## diffusion of the Ru vacancy in bulk RuAl
RPBE results
remark: the same calculation in r2SCAN missed its lab check
energy barrier for migration: 1.96 eV